Calculated properties

## TiNbGe (#129), (1 0 0) face, 10.8-Å-thick slab
HISS results
electronic density of states near the Fermi level (within about 0.2 eV): 0.494 states/eV per atom